Calculated properties

| Formula | Symmetry | System | Functional | Remark | Result |
|---|---|---|---|---|---|
| KAg2VO4 | #121 | at 2.5 GPa | r²SCAN | without LO-TO splitting | top zone-centre optical mode 792 cm-1 |
| Li4BaP2 | #166 | using the Li4BaAs2 cell parameters | HSE | - | calculated lowest direct bandgap 1.999 eV |
| PbGe3 | #63 | - | revTPSS | - | calculated Eg 0.00 eV |
| Ba2SeH2 | #139 | - | r²SCAN | - | average electron effective mass 0.50 m_0 |